Computed values

Mg3O2S (space group C2/m) by r2SCAN+rVV10 -> ρ 2.71 g/cm^3, formation energy ΔEcp relative to the most competing phases 71 meV atom⁻¹, energy of cohesion 4.88 eV atom⁻¹
ZnCu3O4 (space group P-1, triclinic) by r2SCAN -> ρ 5.99 g/cm^3, formation energy ΔEcp relative to the most competing phases 41 meV atom⁻¹, energy of cohesion 4.01 eV atom⁻¹
Pb2F3 (space group Pmc21, orthorhombic) by r2SCAN+rVV10 -> ρ 9.02 g/cm^3, formation energy ΔEcp relative to the most competing phases 22 meV atom⁻¹, energy of cohesion 4.08 eV atom⁻¹, DOS at the Fermi level 0.05 per eV per atom
Zr3DyN2 (space group P2/m, monoclinic) by r2SCAN -> ρ 7.57 g/cm^3, formation energy ΔEcp relative to the most competing phases 53 meV atom⁻¹, DOS at the Fermi level 0.40 per eV per atom